DFT results

When an I atom (bonded to Si) of intact adsorbed SiI4 on bare NiSi(010), in the setting Pnma, whose b is the shortest axis (coverage 0.89 per nm²) is calculated with RPBE ΔSCF on r2SCAN+rVV10 geometries (remark: not checked against measurements; the thin slab distorts; the surface is metastable, as it has a lower form; partly dissociated, with a bond stretched by over 18%; at best metastable, as a reacted form is lower; a charge-transfer final state, so the main line may lie higher), the I 3d5/2 binding energy shift relative to I bonded to Si in gas-phase SiI₄ (work function of the adsorbate-free surface added) is -2.17 eV. When an I atom (bonded to Hf) of intact adsorbed HfI4 on hydroxylated anatase TiO₂(001) at a terminal OH coverage of 4.7 nm⁻² (coverage 0.78 × 10¹⁴ cm⁻²) is calculated with HSE06 ΔSCF on r2SCAN+rVV10 geometries (remark: not checked against measurements; the real surface's full reconstruction is left out), the I 3d5/2 binding energy shift relative to I bonded to Hf in gas-phase HfI₄ is -1.79 eV. We ran r2SCAN ΔSCF on r2SCAN+rVV10 geometries on an I atom (bonded to Ti) of intact adsorbed TiI4 on clean Si(100)-p(2×2) surface with asymmetric dimers (coverage 0.85 × 10¹⁴ cm⁻²) (remark: not checked against measurements; at best metastable, as a reacted form is lower; a charge-transfer final state, so the main line may lie higher) and found that its core-level I 3d5/2 binding-energy shift (relative to I bonded to Ti in gaseous titanium tetraiodide) is -1.97 eV and its final-state (screening) part of the I 3d5/2 shift (relative to I bonded to Ti in gaseous titanium tetraiodide) is -1.47 eV. When an I atom (in H2ISi; bonded to Si, and to Ti of the surface) of the adsorbed product of the step SiH2I2 → SiH2I* + I* on clean TiN(100) slab (coverage 0.86 × 10¹⁴ cm⁻²) is calculated with r2SCAN ΔSCF on r2SCAN+rVV10 geometries (remark: not checked against measurements; the program warned about the relaxation's electronic state; the product may have lower forms), the I 3d5/2 binding energy shift relative to I bonded to Si in gas-phase SiH₂I₂ (work function of the adsorbate-free surface added) is -3.68 eV, the I 3d5/2 BE shift, initial-state part (adsorbate-free surface WF added, reference: I bonded to Si in gas-phase SiH₂I₂) is -1.48 eV and the I 3d5/2 BE shift due to final-state effects, referenced to I bound to Si in SiH₂I₂ vapor (WF of the adsorbate-free surface added to the BE) is -2.20 eV. We ran PBEsol ΔSCF on r2SCAN+rVV10 geometries on an I atom (in H2IO3Si; bonded to Si; accepting an H bond from O) of the adsorbed product of the step O-SiH2I* + O3 → O-SiHI(OOOH)* (earlier: SiH2I2 binds at O-H and loses I as HI) on α-cristobalite SiO2(101) with 4.9 single silanols per nm² (coverage 0.61 per nm²) (remark: not checked against measurements; the product may have lower forms) and found that its I 3d5/2 binding energy shift relative to I bonded to Si in gas-phase SiH₂I₂ is -0.16 eV.